Calculated properties

| crystal | system | functional | result |
|---|---|---|---|
| saddle point on the gas-phase ligand-exchange path from Si(OCH₃)₄ + SiH₃N(CH₃)₂ to Si(N(CH₃)₂)(OCH₃)₃ + SiH₃OCH₃ | step 2 of 2 on the singlet surface | ωB97X-D3(BJ) | separation of the silicon and oxygen atoms between which the reaction forms a bond 1.83 Å; Si-O Mayer bond order (bond formed by the reaction) 0.62 |
| Si(OSiH₃)₃-OSiH₃ cluster model of SiO₂ at the second transition state of NH₃-mediated Si–O bond hydrolysis in water | 3 further explicit waters, etchant at 1 mol/L, associative path; at this point: Si-O breaks | B3LYP-D4/C-PCM | interatomic distance r(Si-O) for the bond to the departing group 2.382 Å; imaginary frequency magnitude 150 cm^-1 |
| third intermediate in the aqueous cleavage of the Si-O bond of SiF3-OH by water (helped by H3PO4) | 3 further explicit waters, etchant at 1 mol/L, associative path; at this point: adduct | B3LYP-D4/C-PCM | interatomic distance r(Si-O) for the bond to the departing group 1.827 Å |
| the first intermediate in the aqueous cleavage of the Si-O bond of Si(NH2)3-OSiH3 (a cluster model of silicon oxynitride) by H3PO4 with H3O⁺ | 3 further explicit waters, etchant at 1 mol/L, its parts already together, associative path; at this point: adduct | B3LYP-D4/C-PCM | interatomic distance r(Si-O) for the bond to the departing group 1.637 Å |
| second transition state in the aqueous cleavage of the Si-O bond of Si(OH)3-OAl(OH)2(H2O) (a cluster model of a silicate of Al) by HF with H3O⁺ | 3 further explicit waters, etchant at 1 mol/L, its parts already together, associative path; at this point: 2 H transfers | B3LYP-D4/C-PCM | interatomic distance r(Si-O) for the bond to the departing group 1.715 Å; imaginary frequency magnitude 1141 cm^-1 |
| fourth intermediate in the aqueous cleavage of the Si-O bond of Si(NH2)2(OH)-OSiH3 (a cluster model of silicon oxynitride) by H3PO4 with H3O⁺ | 3 further explicit waters, etchant at 1 mol/L, its parts already together, associative path; at this point: adduct | B3LYP-D4/C-PCM | interatomic distance r(Si-O) for the bond to the departing group 1.630 Å |
| second transition state in the aqueous cleavage of the Si-O bond of SiF3-OGa(OH)2(H2O) (a cluster model of a silicate of Ga) by acid hydrolysis with H3O⁺ | 3 further explicit waters, etchant at 1 mol/L, associative path; at this point: H transfer | B3LYP-D4/C-PCM | interatomic distance r(Si-O) for the bond to the departing group 1.604 Å; imaginary frequency magnitude 565 cm^-1 |
| second transition state in the aqueous cleavage of the Si-O bond of Si(OH)3-OSi(NH2)3 (a cluster model of silicon oxynitride) by HF2⁻ | 3 further explicit waters, etchant at 1 mol/L, associative path; at this point: Si-O breaks | B3LYP-D4/C-PCM | interatomic distance r(Si-O) for the bond to the departing group 2.311 Å; imaginary frequency magnitude 154 cm^-1 |